DFT results

1. Nb₄BeSi (100) surface [P4/mcc]: r²SCAN γ_surf 2.77 J m-2
2. MnFe₃Al (011) surface [P2₁/c]: r²SCAN γ_surf 1.95 J m-2
3. VMo₃Se₈ (0001) surface [P-6m2]: r2SCAN+rVV10 γ_surf 0.18 J m-2
4. Ba₃Fe₂ZrTi₂Ge₂N₆ (001) surface [P4/nmm]: GGA-PBEsol γ_surf 0.43 J m-2
5. chalcopyrite NaPN₂ (001) surface: r²SCAN γ_surf 1.87 J m-2
6. Mg₂TiNbO₅N (211) surface [P1]: r²SCAN γ_surf 1.18 J m-2
7. iron(II) oxide (FeO) [P4₂/mmc], (101) face: r²SCAN γ_surf 0.62 J m-2
8. magnesium niobate (MgNb₂O₆) [P3], (10-10) face: r²SCAN γ_surf 1.07 J m-2